triclinic RbTlIn₂Se₂ (No. 2) by r²SCAN (remark: doubtful: the cell and its end members may not have kept one structure) => energy of mixing from RbInSe and TlInSe in the Cmcm structure -16.71 meV/atom